r²SCAN predicts that a Ga atom (bonded to 4 O; 3.47 Å from the defect) at an O vacancy (charge 0; the missing O was bonded to 4 In; nearest metals In at 2.0 Å, In at 2.1 Å, In at 2.5 Å, In at 2.5 Å and Ga at 3.5 Å) in amorphous InGaZnO4 with a low mass density of 5.53 g cm⁻³ (remark: such values missed their lab check; a learned potential made the glass) has a quadrupole coupling C_Q of ⁷¹Ga of 12.9 MHz and a field-gradient asymmetry η of 0.59.